DFT results

1. strontium orthosilicate (Sr2SiO4) (Cmc21, orthorhombic), (1 1 3) surface: r²SCAN (remark: perhaps lowered by a distortion) γ_surf 0.55 J/m2
2. (0 3 1)-oriented BaAg2GeTe4 surface (I222, orthorhombic): r²SCAN γ_surf 0.32 J/m2
3. Ca3Ni2Sn7 (Cmmm), (110) surface, no spin: r2SCAN+rVV10 γ_surf 0.85 J/m2
4. (1 -1 0)-oriented triclinic silver dimolybdate surface: r²SCAN γ_surf 0.26 J/m2
5. (10-17)-oriented ScInTe2 surface (R-3m, rhombohedral): r²SCAN γ_surf 0.26 J/m2
6. LiBaSb (P63/mmc), (10-11) surface: r2SCAN+rVV10 (remark: perhaps lowered by a distortion) γ_surf 0.67 J/m2
7. (0 1 0)-oriented orthorhombic silver chromate surface, without spin polarization: r2SCAN+rVV10 (remark: may be polar) γ_surf 0.74 J/m2
8. (10-11)-oriented SrGe4O9 surface (P321, trigonal): r²SCAN (remark: may be polar) γ_surf 1.19 J/m2
9. orthorhombic Sr2Ge (Pnma), (011) surface: r²SCAN γ_surf 0.63 J/m2
10. (2 0 1)-oriented HfMoO4 surface (C2/m, monoclinic): GGA-PBEsol γ_surf 1.60 J/m2
11. (1 0 0)-oriented CuCdAlTe3 surface (Cm, monoclinic): r²SCAN (remark: may be polar) γ_surf 0.37 J/m2
12. (1 1 1)-oriented Ti6AuIn surface (Pm-3, cubic): GGA-PBEsol γ_surf 2.22 J/m2